Mn5Ga6 (C2/m, No. 12) was studied in r²SCAN+DMFT at 600 K with a fixed double counting, where its change in resistivity ρ on lowering the assumed scattering rate from Γ to Γ/10 equals 2 %, its DMFT-calculated S²/ρ in the PM phase at 600 K equals 0.0 μW/(cm K²) and its paramagnetic DMFT electronic thermal conductivity at 600 K equals 7.6 W/m·K.
Within HSE06, Ga4SnSb2Se (I-42m) is found to have a theoretical lowest direct bandgap of 0.67 eV.
Ga2Al4O8(O2) (Pnnm) was studied in HSE06, where its theoretical bandgap equals 5.7 eV.
MnVS3 (P-1, No. 2) was studied in r²SCAN, where its ΔHf equals -1.0 eV per atom.
SnSi2Te6 (C2/c, No. 15) was studied in r²SCAN+rVV10, where its shear modulus equals 12 GPa and its Young's modulus of elasticity equals 30 GPa.
Within MPB, on r²SCAN with the gap of HSE06, huanzalaite (magnesium tungstate) is found to have a minimum center-to-center spacing of two waveguides at a wavelength of 450 nm of 669 nm.
ZrTiC (C2/m, No. 12) was studied in r²SCAN, where its B0 equals 128 GPa.
Within r²SCAN, RbCuPdSe5 (P21/m, No. 11) is found to have an atomic volume of 26 Å³/atom.
Within r²SCAN, BaSrCeZrO6 (P21, No. 4) is found to have a ΔHf of -3.5 eV per atom.
Within the Boltzmann equation for a metal (on r²SCAN's electron-phonon coupling, with PBEsol's spin-orbit correction), Ba2Pt (R-3m) is found to have an electron mean free path λ at 300 K (r2SCAN, with any SOC correction) of 16.5 nm, an intrinsic (phonon-limited) resistivity ρe-ph at T = 300 K (r²SCAN plus SOC correction, if any) of 26.13 μΩ-cm, an electrical resistivity of a square nanowire 8 nm wide at 300 K (r2SCAN, with any SOC correction) of 63.0 μΩ-cm, an electron transport relaxation time τtr at 300 K (Drude model, r2SCAN, incl. any SOC correction) of 31.6 fs, a maximum-to-minimum directional resistivity ratio of 1.23 and a phonon-limited resistivity along the most conductive direction at 300 K of 24.48 μΩ-cm.
rock-salt potassium bromide was studied in r²SCAN+rVV10, where its ΔHf equals -2.0 eV per atom. In experiments on it, the formation enthalpy is -93.7 kcal/mol (NaCl type, 298 K).
Within r²SCAN+rVV10, La4SiO2 (Cmcm, No. 63) (remark: the magnetic order is undecided) is found to have a net magnetic moment μ of 0.1 μ_B/atom.
BaCdGa4O8 (P-31m, No. 162) was studied in r²SCANh, where its theoretical bandgap equals 3.6 eV.
face-centered cubic palladium was studied in PBEsol, where its room-temperature resistivity equals 8 μΩ-cm. When it is measured, the resistivity is 10.8 μΩ cm (bulk value).
YRh3As2 (C2/m) was studied in r²SCAN, where its theoretical density equals 9.08 g/cm^3, its ΔE vs. competing phases equals 2 meV per atom, its atomisation energy per atom equals 5.29 eV per atom and its density of states at the Fermi level equals 0.28 per eV per atom.
Within r²SCAN, the (211) surface of Ti3InC4 (Pm-3m) is found to have a specific surface energy of 0.9 J m⁻².